Computed values

polar orthorhombic (Pca21) HfO2 with Ba on 3.12% of the cation sites and compensating vacancies on 1.56% of the O sites, (111) film at +2% biaxial strain, one quasi-random Hf31BaO63 cell, uniform polarization reversal with the polar and spacer layers swapping roles | GGA-PBEsol (remark: not checked against measurements) | energy barrier to polarisation reversal, ΔEb: 63.6 meV per formula unit | energy of the switched state relative to the initial state, with the dopant sites unchanged: 16.8 meV per formula unit | spontaneous polarization Ps (half the switched charge along c): 45.3 μC cm⁻²